First-principles data

- hexagonal Sm23Mg4Pt7 (0001) (space group P63mc): DFT-r2SCAN surface energy σ 0.98 J m-2
- triclinic Rb11Hg(COS)(OCN)11 (100) (space group P1): DFT-r2SCAN surface energy σ 0.18 J m-2
- Zr2ZnGa5 (space group I-4m2), (114) surface: DFT-r2SCAN surface energy σ 1.26 J m-2
- rhombohedral TlLa7GaAl7O24 (11-23) (space group R3): DFT-r2SCAN surface energy σ 1.48 J m-2
- monoclinic Na3GaO3 (100) (space group P21/c): DFT-r2SCAN surface energy σ 0.56 J m-2
- tetragonal Li7BiS2 (116) (space group I4/mmm): r2SCAN+rVV10 surface energy σ 0.54 J m-2
- rhombohedral Ti2PtBN (0001) (space group R-3m): DFT-r2SCAN surface energy σ 1.18 J m-2
- monoclinic Pb4TiO6 (010) (space group Cc): DFT-r2SCAN surface energy σ 0.36 J m-2
- rhombohedral CsPaSc2As2Te2 (0001) (space group R-3m): DFT-r2SCAN surface energy σ 0.37 J m-2
- hexagonal HfTa2ZnC2 (0001) (space group P63/mmc): DFT-r2SCAN surface energy σ 1.93 J m-2
- triclinic Sn2(AsO4)(PO4)(OH)2·2H2O (100) (space group P-1): DFT-r2SCAN surface energy σ 0.45 J m-2
- cubic Ca2Pd6B (111) (space group Fm-3m): DFT-PBEsol surface energy σ 1.41 J m-2
- rhombohedral BaAc2O4 (0001) (space group R-3m): r2SCAN+rVV10 surface energy σ 0.95 J m-2
- trigonal CuScHf2N4 (01-13) (space group P-3m1): DFT-r2SCAN surface energy σ 1.58 J m-2
- tetragonal Cu17GaP9 (211) (space group I-4m2): DFT-r2SCAN surface energy σ 0.89 J m-2
- rhombohedral LaGeSe3 (0001) (space group R-3): r2SCAN+rVV10 surface energy σ 0.12 J m-2